We ran HSE on NaNbOBr4 (C2) and found that its theoretical direct gap Eg^dir is 2.63 eV and its theoretical energy gap including spin-orbit interaction is 2.54 eV. We ran HSE on Ba2HfRuO6 (Fm-3m) and found that its theoretical direct gap Eg^dir is 1.72 eV. When CdTcO4 (C2/c) is calculated with HSE, the theoretical direct gap Eg^dir is 1.98 eV. We ran HSE on Ag2VCl5 (#44) and found that its theoretical direct gap Eg^dir is 2.37 eV. When C20H13BrO5 (#2) is calculated with HSE, the theoretical direct gap Eg^dir is 2.28 eV and the theoretical energy gap including spin-orbit interaction is 2.21 eV. When C12H10BiCl3N2 (P-1) is calculated with HSE, the theoretical direct gap Eg^dir is 3.18 eV, the theoretical energy gap including spin-orbit interaction is 3.12 eV and the theoretical spin-orbit-corrected direct band-gap energy is 3.18 eV. We ran HSE on Ag5(PO4)Se (#129) and found that its theoretical direct gap Eg^dir is 1.71 eV and its theoretical energy gap including spin-orbit interaction is 1.34 eV. When NaLiZnF4 (#63) is calculated with HSE, the theoretical direct gap Eg^dir is 7.32 eV and the theoretical energy gap including spin-orbit interaction is 7.31 eV. When Fr2Tl3Cl5 (C2/m) is calculated with HSE, the theoretical direct gap Eg^dir is 3.80 eV, the theoretical energy gap including spin-orbit interaction is 3.62 eV and the theoretical spin-orbit-corrected direct band-gap energy is 3.62 eV. We ran HSE on Li4FeH6 (#229) and found that its theoretical direct gap Eg^dir is 4.06 eV and its theoretical energy gap including spin-orbit interaction is 3.85 eV. When AsTeAt (#156) is calculated with HSE, the theoretical direct gap Eg^dir is 1.32 eV, the theoretical energy gap including spin-orbit interaction is 0.51 eV and the theoretical spin-orbit-corrected direct band-gap energy is 0.70 eV. We ran r2SCAN+rVV10 on LiSrSeI (#166) and found that its theoretical direct gap Eg^dir is 4.01 eV and its theoretical energy gap including spin-orbit interaction is 3.29 eV. When Tl3AcNp2Te6 (#12) is calculated with HSE, the theoretical direct gap Eg^dir is 1.94 eV. We ran HSE on CsAcSnS4 (#11) and found that its theoretical direct gap Eg^dir is 3.43 eV, its theoretical energy gap including spin-orbit interaction is 3.32 eV and its theoretical spin-orbit-corrected direct band-gap energy is 3.42 eV. When KAuPaTe3 (#63) is calculated with HSE, the theoretical direct gap Eg^dir is 1.66 eV. We ran GW (G₀W₀@r2SCAN) on HoAgTe2 (#113) (remark: 4f levels left out) and found that its theoretical direct gap Eg^dir is 1.71 eV, its quasiparticle weight at the valence band maximum is 0.78, its renormalisation factor Z at the conduction-band minimum is 0.79, its theoretical energy gap including spin-orbit interaction is 1.59 eV and its theoretical spin-orbit-corrected direct band-gap energy is 1.64 eV. We ran r2SCAN+rVV10 on Cs2KGaSb2 (#72) and found that its theoretical direct gap Eg^dir is 1.28 eV and its theoretical energy gap including spin-orbit interaction is 1.06 eV. We ran HSE on Ba3Pt2ZrO9 (#194) and found that its theoretical direct gap Eg^dir is 3.69 eV, its theoretical energy gap including spin-orbit interaction is 3.51 eV and its theoretical spin-orbit-corrected direct band-gap energy is 3.59 eV. When NbVO4 (#12) is calculated with HSE, the theoretical direct gap Eg^dir is 2.89 eV. When NaAgNpCl6 (#163) is calculated with r2SCAN+rVV10, the theoretical direct gap Eg^dir is 1.60 eV and the theoretical energy gap including spin-orbit interaction is 1.44 eV. We ran HSE on C14H20N4S (P21) and found that its theoretical direct gap Eg^dir is 2.87 eV and its theoretical energy gap including spin-orbit interaction is 2.83 eV. When Tl2AgBr2Cl2 (#25) is calculated with HSE, the theoretical direct gap Eg^dir is 1.01 eV and the theoretical energy gap including spin-orbit interaction is 0.89 eV. When K2MnGeF6 (R-3) is calculated with HSE, the theoretical direct gap Eg^dir is 4.86 eV. When BaMo2O4(PO4)2 (#14) is calculated with HSE, the theoretical direct gap Eg^dir is 4.55 eV and the theoretical energy gap including spin-orbit interaction is 4.49 eV.